| compound | system | functional | remark | Al 2p3/2 binding energy shift relative to the substrate peak [eV] | Al 2p3/2 CLS in the initial-state approximation, relative to the substrate peak [eV] | relaxation contribution to the Al 2p3/2 chemical shift with respect to the substrate peak [eV] |
|---|---|---|---|---|---|---|
| bare (0001) surface of α-Al2O3 | surface Al atom (bonded to 3 O, and to 2 Cl of the adsorbate; 0.5 Å above the adsorbate-free surface's top heavy atom) beside reacted Si2Cl6 (split into Cl5Si2 (on Al and O) and Cl (on Al)), surface coverage 0.73 nm⁻² | r²SCAN ΔSCF on r²SCAN+rVV10 geometries | its lab check passed, but had no case like this; other products may be lower | 0.61 | 0.53 | 0.08 |